1. pristine bixbyite-type In$_2$O$_3$(111), surface In atom (bonded to 5 O, and to O of the adsorbate; 0.9 Å below the adsorbate-free surface's top heavy atom; one of 2 alike) beside reacted HCOOH (split into CHO2 (on In) and H (on O)), adsorbate coverage of 0.56 per nm²: r²SCAN+rVV10 (remark: other products may be lower) shortest bond length In-O 2.13 Å, longest bond length In-O 2.31 Å, bond length In-O (to the adsorbate) 2.24 Å